ordered Cd₀.₅Zn₀.₅S in I4̄2d, mobile electrons | r2SCAN+SOC | peak relaxation-time-normalized power factor at room temperature: 1.7 ×10¹⁰ W/(m K² s) | peak relaxation-time-normalized power factor at 600 K: 4.6 ×10¹⁰ W/(m K² s) | peak relaxation-time-normalized power factor at 900 K: 8.3 ×10¹⁰ W/(m K² s)